{"compound": "thermal ALD of TiSi2 on Si/Ti-terminated C54-TiSi2(131) (axes a < b < c) from TiCpCl3, then SiH4", "system": "doses: 10 Pa for 2 s then 100 Pa for 10 s, with 5 s purges", "method": "a mean-field microkinetic model on RPBE//rev-vdW-DF2 (worse than guessing on published processes)", "remark": "this model missed its lab check; the model has no sink for the precursor's carbon, so any that stays limits growth; saturation is unsure, as dense layers rebuild the surface; no growth of TiSi2; that may be false, as this functional puts deposition too far uphill", "net growth per cycle (GPC) of Si at 100 °C [atoms/nm²]": 0.00, "net growth per cycle (GPC) of Ti at 100 °C [atoms/nm²]": 0.00}